Q: What does r2SCAN+rVV10 give for the LiBr(100) (Fm3̄m)/AgAlTe₂(101) (I4̄2d) interface?
A: The interfacial work of separation is 0.175 J m⁻², the minimum interfacial distance is 2.46 Å and the interfacial dipole energy is -0.766 eV.

Task: estimate the r2SCAN+rVV10 result for Pm-3m BaZrO3(110) on P42/nmc HfO2(001), fit 2.
Answer: interfacial work of separation 2.06 J m⁻², minimum interfacial distance 2.06 Å and interfacial dipole energy -2.43 eV

Q: What does r²SCAN give for Sc₃InO in P6₃/mmc, no. 194?
A: The mean atomic volume is 18 Å^3/atom.

Task: estimate the r2SCAN+rVV10 with HSE06 band edges result for FeCo(110) (Pm3̄m) on CdF₂(110) (Fm3̄m) (remark: this method failed a lab check: a barrier's change between two metals on one substrate).
Answer: electron barrier height 0.348 eV and hole barrier height 4.88 eV

Task: estimate the r2SCAN+rVV10 result for the MgF₂(100) (P4₂/mnm)/GeF₂(011) (P2₁2₁2₁) interface, lattice match 2.
Answer: interfacial work of separation 0.457 J m⁻², minimum interfacial distance 2.01 Å and interfacial dipole energy 1.05 eV

Q: What does r2SCAN+rVV10 with HSE06 band edges give for a ZnF₂(101) (P4₂/mnm)/TiO₂(101) (P4₂/mnm) stack, lattice match 2?
A: The VBO (ZnF₂ relative to TiO₂) is -1.54 eV and the CBO (ZnF₂ relative to TiO₂) is 1.23 eV.

Q: What does r2SCAN+rVV10 with HSE06 band edges give for a MgSc₂S₄(110) (Fd3̄m)/BeSe(110) (F4̄3m) stack?
A: The VBO (MgSc₂S₄ relative to BeSe) is -1.04 eV and the CBO (MgSc₂S₄ relative to BeSe) is -1.77 eV.

Task: estimate the r²SCAN result for the WC–InAs(001) interface.
Answer: γ_int 2.53 J m⁻²

Task: estimate the r²SCAN result for MnFe₄CoRh₂ in P4mm, no. 99.
Answer: K0 187 GPa

Task: estimate the HSE06 + spin-orbit coupling result for In0.4375Ga0.5625As/Al0.5625Ga0.4375As on GaAs(001).
Answer: CBO (Al₀.₅₆₂₅Ga₀.₄₃₇₅As relative to In₀.₄₃₇₅Ga₀.₅₆₂₅As) 0.686 eV, VBO (In₀.₄₃₇₅Ga₀.₅₆₂₅As relative to Al₀.₅₆₂₅Ga₀.₄₃₇₅As) 0.486 eV, theoretical bandgap of In₀.₄₃₇₅Ga₀.₅₆₂₅As 0.784 eV and theoretical bandgap of Al₀.₅₆₂₅Ga₀.₄₃₇₅As 1.96 eV

Q: What does r2SCAN+rVV10 give for the Ta₂Ni(101) (I4/mcm)/CaO(100) (Fm3̄m) interface (remark: this method failed a lab check: work of separation)?
A: The interfacial work of separation is 1.47 J m⁻².

Task: estimate the r2SCAN+rVV10 with HSE06 band edges result for a GaN(101̄0) (P6₃mc)/La₂O₂S(011̄1) (P3̄m1) stack.
Answer: VBO (GaN relative to La₂O₂S) -0.0733 eV and CBO (GaN relative to La₂O₂S) -0.957 eV

Q: What does r2SCAN+rVV10 with HSE06 band edges give for Ta₂AlC(0001) (P6₃/mmc) on GaSb(110) (F4̄3m) (remark: this method failed a lab check: a barrier's change between two metals on one substrate)?
A: The electron barrier height is 0.201 eV and the hole barrier height is 0.413 eV.

Task: estimate the r2SCAN+rVV10 result for BL NbOsS₄ (remark: this method failed a lab check: work of separation).
Answer: work of adhesion 0.369 J m⁻²

Task: estimate the r2SCAN+rVV10 result for the CaF₂(110) (Fm3̄m)/BaTe(100) (Fm3̄m) interface.
Answer: interfacial work of separation 0.396 J m⁻², minimum interfacial distance 2.66 Å and interfacial dipole energy -1.03 eV

Task: estimate the r2SCAN+rVV10 result for the BaAl₂O₄(0001) (P6₃22)/CdTe(110) (F4̄3m) interface.
Answer: interfacial work of separation 0.556 J m⁻², minimum interfacial distance 2.30 Å and interfacial dipole energy -0.663 eV

Task: estimate the r2SCAN+rVV10 with HSE06 band edges result for 1L PtTe₂ in contact with WSi₂(110) (remark: this method failed a lab check: a barrier's change between two contacts, against spectra).
Answer: electron barrier height 0.810 eV and hole barrier height -0.159 eV

Q: What does r2SCAN+rVV10 give for the Zr₂Si(001) (I4/mcm)/ZrO₂(111̄) (P2₁/c) interface?
A: The minimum interfacial distance is 2.02 Å and the interfacial dipole energy is 0.492 eV.

Q: What does r2SCAN+rVV10 give for the Ca₃GeO(110) (Imma)/MoSe₂(0001) (P6₃/mmc) interface?
A: The interfacial work of separation is 0.679 J m⁻², the minimum interfacial distance is 2.72 Å and the interfacial dipole energy is -1.57 eV.

Q: What does r2SCAN+rVV10 give for P-3m1 MgBr2(0001) on R-3c TeO3(0001)?
A: The interfacial work of separation is 0.214 J m⁻², the minimum interfacial distance is 3.00 Å and the interfacial dipole energy is -0.867 eV.

Q: What does r²SCAN give for TaPtBe in Pnma, no. 62?
A: The total magnetic moment per atom is 0.0 μ_B/atom.

Q: What does r2SCAN+rVV10 with HSE06 band edges give for a GaN(101̄0) (P6₃mc)/B₆As(011̄2) (R3̄m) stack?
A: The VBO (GaN relative to B₆As) is -0.335 eV and the CBO (GaN relative to B₆As) is -0.527 eV.

Q: What does r2SCAN+rVV10 with HSE06 band edges give for Mo(110) on an In₂O₃(110) (bixbyite type) substrate?
A: The electron barrier height is -0.493 eV.

Task: estimate the HSE06 with r2SCAN's spin-orbit shift result for PtTeSe on WSi2N4.
Answer: theoretical bandgap of WSi₂N₄ 2.73 eV and theoretical bandgap of PtTeSe 1.13 eV

Q: What does r2SCAN+rVV10 give for the CaAg(010) (Cmcm)/K₃Sb(0001) (P6₃/mmc) interface, lattice match 4 (remark: this method failed a lab check: work of separation)?
A: The interfacial work of separation is 0.397 J m⁻².

Q: What does HSE06 + spin-orbit coupling give for the interface of InₓAl₁₋ₓP (x = 0.4375) with ZnSe, coherently strained to (110)-oriented Ge?
A: The VBO (In₀.₄₃₇₅Al₀.₅₆₂₅P relative to ZnSe) is 0.207 eV, the theoretical bandgap of In₀.₄₃₇₅Al₀.₅₆₂₅P is 2.20 eV and the theoretical bandgap of ZnSe is 2.32 eV.

Q: What does r2SCAN+rVV10 give for Pnma MgB4(100) on P63/mmc MoSe2(0001)?
A: The interfacial work of separation is 0.468 J m⁻² and the minimum interfacial distance is 2.84 Å.

Q: What does r2SCAN+rVV10 with HSE06 band edges give for P63/mmc Mg(0001) on F-43m SiGe(110) (remark: this method failed a lab check: a barrier's change between two metals on one substrate)?
A: The electron barrier height is 0.623 eV and the hole barrier height is 0.385 eV.

Task: estimate the r²SCAN result for BiIn₄Sb₃O₁₆ in P1̄, no. 2.
Answer: density 7.13 g/cm^3, E_compound − E_competing phases 14 meV atom⁻¹ and cohesive energy of the solid 4.32 eV atom⁻¹

Q: What does r2SCAN+rVV10 give for the CaTiO₃(001) (Pnma)/Ga₂AsP(100) (P4̄m2) [zincblende (110)] interface?
A: The interfacial work of separation is 1.29 J m⁻², the minimum interfacial distance is 1.98 Å and the interfacial dipole energy is -1.75 eV.

Task: estimate the r2SCAN+rVV10 with HSE06 band edges result for a PbI₂(0001) (P6₃mc) [4H polytype]/Al₂O₃(0001) (R3̄c) stack.
Answer: VBO (PbI₂ relative to Al₂O₃) -0.140 eV and CBO (PbI₂ relative to Al₂O₃) -6.14 eV

Q: What does r2SCAN+rVV10 give for the MgCO₃(101̄4) (R3̄c)/CuBS₂(110) (I4̄2d) interface?
A: The interfacial work of separation is 0.342 J m⁻², the minimum interfacial distance is 1.54 Å and the interfacial dipole energy is -0.664 eV.